Compound & System & Theory & Remark & Result \\
\hline
H-passivated GaN(000-1) & neutral S atom on N's site, 3/4 ML H, 1.05 nm² supercell & r2SCAN+rVV10 & the polar slab has an unscreened field & bond length averaged over all bonds from a third-atomic-layer S atom to the host lattice 2.30 Å \\
WCl5 adsorbed on hydroxylated wurtzite ZnO(0001), with 5.6 bridging OH per nm² & coverage 0.92 per nm², reacted: WOCl5 (with O from the surface, on Zn) & HSE06-D3//r2SCAN+rVV10 & not checked against measurements; the slab has an unscreened polarization field; other products may be lower & reactive adsorption energy from the gas (negative if exothermic) -5.11 eV \\
surface reaction Ta(CH3O)4(NH)(ads) + H(ads) → Ta(CH3O)3(NH)(ads) + CH3OH(ads) on N-terminated ε-TaN(10-11) & - & RPBE//rev-vdW-DF2 & this method puts whole depositions too far uphill & reaction energy at infinite separation of the adsorbed species 0.27 eV \\
pristine (001) facet of monoclinic-phase WO3 & ordered monolayer of the phosphonic acid C6H6F9O3P (R-PO(OH)2 → RPO3H* + H*, R = 1H,1H,2H,2H-perfluorohexyl, H* on a surface anion), 1.84 × 10¹⁴ molecules/cm², 1 per cell & optB88-vdW on rev-vdW-DF2 geometries & this kind of calculation missed its lab check; such changes were mostly too negative; protons moved, so the layer isn't quite the equation's product & work function shift relative to the uncoated surface, from the vacuum potential step in the absence of band bending -0.48 eV \\
α-cristobalite-type SiO2(101) with a surface fluorine concentration of 4.9 × 10¹⁸ atoms m⁻² & N atom (bonded to 2 C and Si) of intact adsorbed SiMe2(NMe2)2, areal coverage of 0.61 per square nanometer & HSE06 ΔSCF on r2SCAN+rVV10 geometries & not checked against measurements & ΔE_b(N 1s) vs. N bound to 2 C and one Si in gaseous (CH3)2Si[N(CH3)2]2 1.24 eV \\
Ir(hfac)(CO)2* → Ir(hfac)(CO)* + CO* on Ir(211) with 4.4 Al atoms nm⁻² preadsorbed & 1.82 nm² cell, hfac: hexafluoroacetylacetonate & harmonic transition-state theory on rev-vdW-DF2 & this method missed its lab check on clean surfaces' barriers; may be too fast, as any rise to the separated fragments isn't counted & log10 of the reaction probability per incident gas molecule at 300 °C 0.0 \\
the aqueous cleavage of the Si-Si bond of SiHF2-SiH3 (a cluster model of silicon) by OH⁻ with N(CH3)4⁺ & 3 further explicit waters, etchant at 1 mol/L, its parts already together, associative path & LC-ωPBE-D3(BJ)/SMD//B3LYP-D4 & this method missed its lab check & ΔG of the adduct intermediate with respect to the separate reactants at 25 °C -62.3 kJ/mol; Gibbs energy ΔG of the second TS (silicon–silicon bond cleavage and hydrogen transfer) relative to the separate reactants at 25 °C 7.3 kJ/mol; relative free energy of the product complex (PC) at 25 °C, with the sum of the isolated reactants set to zero -165.5 kJ/mol \\
gaseous MoO2ClI & name: chloroiododioxomolybdenum & G0W0@ωB97X-D3(BJ)//ωB97X-D3(BJ) & not checked against measurements & electron binding energy of occupied level 13, numbered downward from the highest with degenerate levels taken together 25.4 eV; electron binding energy of occupied level 14, numbered downward from the highest with degenerate levels taken together 29.0 eV \\
breaking of the Ge-O bond in a cluster model of SiGe, Ge(SiH3)3-OH, on reaction with F⁻ in the aqueous phase & 1 M etchant, 3 more waters treated explicitly, associative channel & LC-ωPBE-D3(BJ)/SMD//B3LYP-D4 & this method missed its lab check & Gibbs free energy of the reactant complex relative to the separated reactants at 25 °C 28.8 kJ/mol; G_rel of the 1st intermediate (adduct, T = 25 °C, referenced to separated reactants) 39.7 kJ/mol; second-intermediate free energy referenced to the free reactants (adduct, 25 °C) 79.0 kJ/mol; relative free energy of the product complex (PC) at 25 °C, with the sum of the isolated reactants set to zero 88.1 kJ/mol \\
AlBr2–H bond-breaking step AlHBr2* → AlBr2* + H* on Al-terminated D023-ZrAl3(110) & - & RPBE//rev-vdW-DF2 & - & intrinsic activation energy of the surface step, from the adsorbed reactant 0.30 eV; transition-state energy referenced to the vapor-phase reactant -1.33 eV \\
amorphous indium zinc oxide with an atomic In:Zn ratio of 1:3 & Zn atom (neighbours O at 1.95, 1.97 and 1.97 Å; H at 1.70 Å; nearest metal Zn at 2.66 Å; 1.7 Å from the defect) at an O vacancy with one H 2.4 Å away (charge -1; as H on metal; the missing O was bonded to 1 In and 3 Zn; the metals nearest to the vacant site are In at 1.7 Å, Zn at 1.8 Å, Zn at 2.0 Å, Zn at 2.3 Å and In at 3.3 Å) & r²SCAN & not checked against measurements; a learned potential made the glass; it may ionize in a larger cell; metals trap two of the electrons, and in HSE06 such forms are almost never as stable as charge +1; without the cell's charged background, about 0.2 eV higher per unit of positive charge; with the core hole its sign may differ & Zn 1s binding energy shift without final-state effects, relative to the Zn average in the defect-free film 0.06 eV; initial-state Zn 1s core-level binding energy shift relative to the same atom in the defect-free structure 0.27 eV \\
second transition state in the aqueous cleavage of the Ge-O bond of Ge(OH)3-OSiH3 (a cluster model of SiGe's oxide) by OH⁻ & 1 further explicit water, etchant at 1 mol/L, associative path; at this point: Ge-O breaks & ωB97M-V/SMD//B3LYP-D4 & - & bond order (Wiberg) of the Ge–O linkage to the departing fragment 0.14; IAO atomic charge at the Ge centre 1.75 e; IAO partial charge of the leaving oxygen atom -1.07 e \\
amorphous In-Ga oxide (In:Ga = 1:5) & Ga atom (with a share of the trapped electrons; neighbours O at 1.95, 1.96, 1.97 and 2.01 Å; nearest metal Ga at 2.50 Å; 1.85 Å from the defect) at an O vacancy (charge 0; the missing O was bonded to 4 Ga; nearest metals Ga at 1.9 Å, Ga at 1.9 Å, Ga at 2.4 Å, Ga at 2.8 Å and Ga at 3.1 Å) & HSE06 ΔSCF on r2SCAN geometries & not checked against measurements; a learned potential made the glass; includes a lasting rearrangement of the glass & Ga 2p core-level shift (CLS) from the mean Ga binding energy in the pristine film -0.88 eV \\
aluminum oxide (Al2O3) & aluminum recoil atom, α-Al2O3 structure type, 6 coordinating O atoms, supercell of 190 atoms at 0 K, launched along [0.22 -0.47 0.25 1] with 39.1 eV of kinetic energy, 41° from the vector to a coordinating atom, Al atom 2.6 Å ahead lying 0.7 Å off the recoil line, individual trajectory & HSE06 on r2SCAN geometries & not checked against measurements & maximum potential energy along the trajectory relative to the perfect crystal 25.25 eV \\
aqueous conversion of [Ti(C2H3O2)2(OH)3]⁻ (octahedral, singlet, ligand bound by 3 carboxyl O) to [TiO(C2H3O2)2(OH)(H2O)2]⁻ (octahedral, singlet, ligand bound by 2 carboxyl O) & balanced by liquid water; ligand, in any protonation state: acetate & ωB97M-V/SMD//B3LYP-D4 with 12 explicit outer waters and a learned potential's vibrations & not checked against measurements; unsure by about 10 kJ/mol & change in standard Gibbs free energy at 25 °C 11.0 kJ/mol \\
a-InGaZnO (In:Ga:Zn = 1:3:2) & O atom (bonded to 2 Ga and 1 Zn; 2.83 Å from the defect) at an O vacancy holding two H (charge +2; as one H on metal and a hydroxyl; the missing O was bonded to 1 Ga and 3 Zn; nearest metals Zn at 1.8 Å, Zn at 1.9 Å, Ga at 2.2 Å, Zn at 2.9 Å and Ga at 3.3 Å) & HSE06 on r2SCAN geometries & such values missed their lab check; a learned potential made the glass & C_Q(¹⁷O) 5.88 MHz \\